## trigonal Cd$_{2}$HgTe$_{3}$ [P3m1], +0.75% shear strain between [1-100] and [11-20]
GGA-PBEsol results
strain energy: 0.047 meV per atom
shear stress σ$_{s}$: 0.085 GPa

## InTaCl8 [P2], -0.75% biaxial strain in the (010) plane
PBE+D3(BJ) results
strain energy: 0.295 meV per atom
avg. in-plane stress (+ = tension): -0.148 GPa

## hexagonal SiO$_{2}$ [P6$_{3}$22], +2.4% biaxial strain in the (10-10) plane, other dimensions held
SevenNet-0+D3(BJ) (machine-learned potential) results
strain energy: 10.29 meV per atom
avg. in-plane stress (+ = tension): 4.281 GPa

## trigonal SnSi$_{5}$ [P3m1], +1% biaxial strain in the (0001) plane
GGA-PBE results
strain energy: 2.428 meV per atom
avg. in-plane stress (+ = tension): 1.675 GPa

## hexagonal Hg$_{2}$AsF [P$\bar{6}$m2], +1.5% biaxial strain in the (0001) plane, other dimensions held
GGA-PBE results
remark: doubtful
strain energy: 3.450 meV per atom

## wurtzite BeO, +1.12% shear strain between [0001] and [11-20]
Tersoff (force field) results
strain energy: 0.475 meV per atom
shear stress σ$_{s}$: 1.830 GPa

## TiSiC2 [P3m1], +4.5% uniaxial strain along [1-100]
r2SCAN meta-GGA results
strain energy: 21.52 meV per atom
σ (uniaxial, tension positive): 13.01 GPa

## NiCuAl3 [P3m1], +2.4% shear strain between [1-100] and [0001]
EAM (force field) results
strain energy: 0.525 meV per atom
shear stress σ$_{s}$: 0.438 GPa

## θ-Al$_{2}$O$_{3}$, +2% biaxial strain in the (001) plane
PET-OMAD-S+D3(BJ) (machine-learned potential) results
strain energy: 8.606 meV per atom
avg. in-plane stress (+ = tension): 7.325 GPa

## GaIn5N6 [P3m1], -1.5% biaxial strain in the (11-20) plane
PET-MAD-S 1.6 (machine-learned potential) results
strain energy: 4.933 meV per atom
avg. in-plane stress (+ = tension): -3.529 GPa

## orthorhombic BaSrZr$_{2}$O$_{6}$ [Amm2], +3% biaxial strain in the (001) plane
rigid-ion Morse (force field) results
remark: doubtful
strain energy: 25.46 meV per atom
avg. in-plane stress (+ = tension): 8.873 GPa

## orthorhombic HfTiSi$_{2}$ [Pmn2$_{1}$], -0.75% biaxial strain in the (001) plane
PET-OMAD-S (machine-learned potential) results
strain energy: 1.705 meV per atom
avg. in-plane stress (+ = tension): -2.377 GPa

## K2PdCl4 [P4/mmm], +1.5% biaxial strain in the (001) plane, other dimensions held
SCAN results
strain energy: 1.091 meV per atom
avg. in-plane stress (+ = tension): 0.561 GPa

## zinc-blende ZnSe [F$\bar{4}$3m], +1.5% biaxial strain in the (001) plane
Stillinger-Weber (force field) results
strain energy: 2.992 meV per atom
avg. in-plane stress (+ = tension): 1.425 GPa

## sphalerite-type CdTe, +1% uniaxial strain along [001], other dimensions held
r2SCAN meta-GGA results
strain energy: 0.364 meV per atom
σ (uniaxial, tension positive): 0.510 GPa

## orthorhombic NbVO$_{4}$ [Cmmm], +1.5% biaxial strain in the (001) plane
MACE-MPA-0 (machine-learned potential) results
remark: not the ground state
strain energy: 4.008 meV per atom
avg. in-plane stress (+ = tension): 3.650 GPa